Calculated properties

We ran SevenNet-0 (machine-learned potential) on SnSi₂Ge₃ [No. 44] and found that its bulk modulus B is 56 GPa.

We ran LDA on ordered AlP₀.₇₅As₀.₂₅ [No. 6] and found that its bulk modulus B is 85 GPa.

In the lab, Si (Fd-3m) shows a bulk modulus of 98 GPa (isothermal). When diamond cubic Si [Fd-3m] is calculated with GGA-PBEsol, the bulk modulus B is 94 GPa.

When Mg2CdZnO4 [P3m1] is calculated with r²SCAN, the bulk modulus B is 123 GPa.

When MgScB4 [Immm] is calculated with GGA-PBE, the bulk modulus B is 170 GPa.

When Sn₂GeSeTe₂ [No. 156] is calculated with PET-OMat-S (machine-learned potential), the bulk modulus B is 29 GPa.

We ran SevenNet-l3i5 (machine-learned potential) on the Al-Fe-Co-Ni compound Al₃FeCo₂Ni₂ [No. 107] and found that its bulk modulus B is 174 GPa.

When ordered Sn₀.₅Si₀.₅O₂ [No. 65] is calculated with LDA, the bulk modulus B is 258 GPa.

We ran MACE-MPA-0 (machine-learned potential) on GaBP2 [P3m1] and found that its bulk modulus B is 93 GPa.

When In₄GaBP₃As₃ [No. 8] is calculated with PET-MAD-S 1.6 (machine-learned potential), the bulk modulus B is 69 GPa.

When GeSiSO₃ [No. 1] is calculated with MACE-MPA-0 (machine-learned potential), the bulk modulus B is 30 GPa.

When the Pd-Ni compound PdNi₅ [No. 12] is calculated with MACE-MPA-0 (machine-learned potential), the bulk modulus B is 201 GPa.

We ran GGA-PBEsol on the Be-Ti-V compound Be₄TiV [No. 216] and found that its bulk modulus B is 141 GPa.

When the Rh-Cu-Ag compound RhCu₂Ag [No. 10] is calculated with PET-OMat-S (machine-learned potential), the bulk modulus B is 146 GPa.

When the tin platinum telluride SnPtTe₄ [No. 74] is calculated with PET-MAD-S 1.6 (machine-learned potential), the bulk modulus B is 27 GPa.

We ran GGA-PBE on the La-Mg-In compound La₂MgIn₉ [No. 164] and found that its bulk modulus B is 45 GPa.